We ran transition-state theory on rev-vdW-DF2//r²SCAN+rVV10 on the reaction O-H* + Ru(PhEt)(Et-chd) → O-Ru(PhEt)(Et-chd·H)* (Ru(PhEt)(Et-chd) = (1-ethyl-1,4-cyclohexadiene)(ethylbenzene)ruthenium) at a full inhibitor layer of butylphosphonic acid (bound by BuPO3H2 + OH* → PC4H10O3* + H2O; 3.4 per nm²) on amorphous SiO2 with 4.1 OH per 100 Å² of surface (1.45 nm² surface unit cell, gas-phase pressure of 10 Pa) (remark: not checked against measurements; a structure isn't fully relaxed; from a constrained structure, not a true saddle; one patch of a glass that a learned potential made; the final products' energy is unknown; the slab has a lower form; with estimated vibrations) and found that its log10(r_net / s⁻¹) per site at 150 °C, competing reactions neglected is -74.2, its log10(r_net / s⁻¹) per site at 250 °C, competing reactions neglected is -60.4 and its log10(r_net / s⁻¹) per site at 350 °C, competing reactions neglected is -51.1.